Simulation summary

According to PBEsol+DMFT, Al3NiNb2 in R-3m, rhombohedral has a largest local d moment surviving at long times in the paramagnet of 0.111 μ_B, a largest instantaneous d-shell magnetic moment of 1.740 μ_B and a quasiparticle mass renormalisation of 1.149.
According to r2SCAN, Zn substituting for Co in NiCo3As3S5 in R3, rhombohedral (1 in 6) has a ΔE_sub of 0.47 eV.
According to r2SCAN, a neutral Hf vacancy defect (next to 5 Hf, 5 Pd and 5 Si) in PdHfSi in P21/m, monoclinic (36-atom cell) has an average displacement of first-nearest-neighbor atoms away from the defect site of -0.026 Å and a maximum host-atom displacement of 0.089 Å.
At the HSE06 level, Ni substituting for Ti in Ti2CaO4 in Cmcm, orthorhombic (1 in 12) (remark: doubtful: the cell isn't fully relaxed) shows a D(E) averaged from about 0.4 eV below to about 0.4 eV above E_F of 0.028 states/eV per atom, a spin polarization near the Fermi level of -23.22 %, a total magnetic moment per cell of 4 μ_B and a maximum site-projected spin moment of 1.724 μ_B.
According to PBEsol, Hf substituting for Zn (site 2 of 2) in 4H-ZnS (1 in 16) (remark: doubtful: the moment doesn't fit the electron count, so bands are partly filled on this k-mesh) has a total magnetic moment per cell of 1.853 μ_B and a maximum site-projected spin moment of 0.636 μ_B.
At the vdW-DF-cx level, thortveitite (Sc2Si2O7) in C2/m, monoclinic shows a computed largest E_g near the Fermi energy of 4.394 eV and a computed gap between the highest occupied and lowest unoccupied levels of 4.394 eV.
At the PBEsol level, a (001) film of BiSnAu2 (about 8 Å thick ({10-10} on the underlying hexagonal axes)) shows a length of lattice vector a of 4.376 Å, a b of 5.540 Å, a mean nearest-neighbour distance of 2.798 Å and a thickness between the outermost atoms of 6.258 Å.
At the PBEsol level, SnNi7 in Fm-3m, cubic shows a D(E) averaged from about 0.4 eV below to about 0.4 eV above E_F of 1.349 states/eV per atom, a spin polarization near the Fermi level of -37.97 % and a maximum site-projected spin moment of 0.589 μ_B.
At the PBEsol level, a neutral O vacancy defect (site 1 of 2) in Ge2HfTiO6 in R3m, rhombohedral (40-atom cell, from the pure elements) shows a formation enthalpy of 5.06 eV.
According to r2SCAN+rVV10, Te substituting for S (site 2 of 2) in Cu2B2S3Se in C2, monoclinic (1 in 12) has a computed largest E_g near the Fermi energy of 1.635 eV and a computed gap between the highest occupied and lowest unoccupied levels of 1.635 eV.
At the r2SCAN level, neutral Zr on the Hf site in ZrHfGe2As2 in P4mm, tetragonal (24-atom cell, from the pure elements) shows a formation enthalpy of -0.32 eV.
According to r2SCAN, a neutral Ti vacancy defect (site 3 of 4) in Ti7CN6 in C2/m, monoclinic (42-atom cell) has an average displacement of first-nearest-neighbor atoms away from the defect site of 0.071 Å and a maximum host-atom displacement of 0.114 Å.